Computed values

V_O + S near the interface of a-SiO$_2$ on a-InGaZnO$_4$, 5.6 Å into the amorphous SiO2 from interface 1
functional: TASK
remark: one site in one model; shallow levels aren't counted
lowest-formation-energy charge state with the Fermi level at the valence band edge of amorphous InGaZnO$_4$: 1 e
stable charge state at the CBM of amorphous InGaZnO$_4$: 0.00 e

an O vacancy with added S near the interface of amorphous Al2O3 on amorphous InGaZnO4, 2.4 Å into the amorphous InGaZnO4 from interface 1
functional: HISS
remark: one site in one model; shallow levels aren't counted; the passivant doesn't stay bonded at the defect; includes a wider rearrangement of the stack; a more oxidized form may be more stable; a charge that is stable in HSE06 wasn't tried in r2SCAN
lowest-formation-energy charge state with the Fermi level at the valence band edge of amorphous InGaZnO$_4$: 6 e